Computed values

Calculations on the (11-20) IDB* in zinc oxide in P63mc, no. 186 with HSE06 on r2SCAN geometries (remark: not checked against measurements) yield a planar fault energy of 173 mJ/m².
Calculations on the single Shockley stacking fault (4,2) on (0001) in SiC in P63mc (6H polytype, Zhdanov numbers counted towards the Si face, under 2% compressive biaxial strain in the plane) with LDA on r2SCAN geometries (remark: not checked against measurements) yield a planar fault energy of 3.2 mJ/m².
With LDA on r2SCAN geometries, we obtain for the (110) APB in boron arsenide in F-43m, no. 216 (translated parallel to the fault from the ideal position, stretched 2% along both in-plane axes) (remark: not checked against measurements) a planar fault energy of 264 mJ/m².
With HSE06 on r2SCAN geometries, we obtain for the twinned slab bounded by two (111) twin boundaries three interplanar spacings apart in gallium nitride in F-43m, no. 216 (upper and lower faces combined) (remark: not checked against measurements) a planar fault energy of -71.9 mJ/m².
Calculations on the coherent twin boundary on (10-12) in Os in P63/mmc with RPBE on r2SCAN geometries (remark: not checked against measurements) yield a planar fault energy of 1199 mJ/m².
Calculations on the coherent twin boundary on (111) in C in Fd-3m (with 2×10²⁰ free holes per cm³) with PBEsol on r2SCAN geometries (remark: not checked against measurements) yield a planar fault energy of 97.5 mJ/m².
Calculations on the intrinsic stacking fault (ISF) on (111) in gallium arsenide in F-43m, no. 216 (3% compressive strain normal to the plane, including the work done against the constant normal stress) with PBEsol on r2SCAN geometries (remark: not checked against measurements) yield a planar fault energy of 67.1 mJ/m².
Calculations on the superlattice intrinsic stacking fault on (111) in Cu3Au in Pm-3m (with a shift of 1/3[-1-12], under 3% compressive strain along the plane's normal, counting the work against that constant stress) with DFT (r2SCAN) (remark: this method missed its lab check) yield a planar fault energy of 72.6 mJ/m².
With PBEsol on r2SCAN geometries, we obtain for the I2 stacking fault on (0001) in Ru in P63/mmc (in a short supercell) (remark: the same calculation in r2SCAN missed its lab check on alloys) a planar fault energy of 651 mJ/m².
Calculations on the (110) APB in cobalt aluminide in Pm-3m, no. 221 (displacement vector 1/2[1-11], after lateral sliding from the ideal structure, 2% in-plane biaxial compressive strain) with DFT (r2SCAN) (remark: this method missed its lab check) yield a planar fault energy of 1247 mJ/m².
With RPBE on r2SCAN geometries, we obtain for the coherent twin boundary on (10-12) in Sc in P63/mmc (remark: not checked against measurements) a planar fault energy of 164 mJ/m².
With LDA on r2SCAN geometries, we obtain for the intrinsic stacking fault on (111) in Ge in Fd-3m (under 3% compressive strain along the plane's normal, counting the work against that constant stress) (remark: not checked against measurements) a planar fault energy of 91.6 mJ/m².
With PBEsol on r2SCAN geometries, we obtain for the (111) CTB in Ir3Ta in Pm-3m, no. 221 (remark: not checked against measurements) a planar fault energy of -12.4 mJ/m².
Calculations on the (111) CTB in cadmium sulphide in F-43m, no. 216 (twinned by rotation, polarity preserved) with PBEsol on r2SCAN geometries (remark: not checked against measurements) yield a planar fault energy of -3.5 mJ/m².
Calculations on the intrinsic stacking fault (ISF) on (111) in indium arsenide in F-43m, no. 216 (p = 10×10²⁰ cm⁻³) with PBEsol on r2SCAN geometries (remark: not checked against measurements) yield a planar fault energy of 30.8 mJ/m².
With RPBE on r2SCAN geometries, we obtain for the intrinsic stacking fault (ISF) on (111) in aluminum in Fm-3m, no. 225 (3% compressive strain normal to the plane, including the work done against the constant normal stress) (remark: not checked against measurements) a planar fault energy of 148 mJ/m².
With DFT (r2SCAN), we obtain for the intrinsic stacking fault (ISF) on (111) in copper in Fm-3m, no. 225 a planar fault energy of 50.4 mJ/m² and an unrelaxed fault energy of 50.8 mJ/m².
Calculations on the shifted (110) antiphase boundary in zinc selenide in F-43m, no. 216 (after a lateral shift from the ideal structure) with DFT (r2SCAN) (remark: not checked against measurements) yield a planar fault energy of 440 mJ/m².
With PBEsol on r2SCAN geometries, we obtain for the coherent twin boundary on (111) in GaP in F-43m (a rotation twin, under 3% compressive strain along the plane's normal, counting the work against that constant stress) (remark: not checked against measurements) a planar fault energy of 25.9 mJ/m².
With DFT (r2SCAN), we obtain for the (110) APB in aluminum antimonide in F-43m, no. 216 (p = 10×10²⁰ cm⁻³) (remark: not checked against measurements) a planar fault energy of 378 mJ/m².
Calculations on the intrinsic stacking fault on (111) in a random diamond-cubic Si0.833Sn0.167 alloy (in the absence of segregation) with HSE06 on r2SCAN geometries (remark: the same calculation in r2SCAN missed its lab check) yield an excess energy of the fault per unit area of 41.8 mJ/m².
Calculations on the twinned slab bounded by two (111) twin boundaries three interplanar spacings apart in iridium in Fm-3m, no. 225 (upper and lower faces combined) with LDA on r2SCAN geometries (remark: not checked against measurements) yield a planar fault energy of 361 mJ/m².
Calculations on the deformation-type intrinsic stacking fault (I2) on (0001) in aluminum nitride in P63mc, no. 186 (short-period supercell) with DFT (r2SCAN) (remark: this method missed its lab check on alloys) yield a planar fault energy of 206 mJ/m².
With DFT (r2SCAN), we obtain for the (111) intrinsic stacking fault in a random fcc Cu0.25Pd0.75 alloy (in the absence of segregation) (remark: this method missed its lab check) an excess energy of the fault per unit area of 121 mJ/m².